According to r²SCAN+rVV10, Zn(BF4)2 (#12) has an incompressibility of 21 GPa.

According to r²SCAN+U, HfVO4 (#12) has an incompressibility of 152 GPa.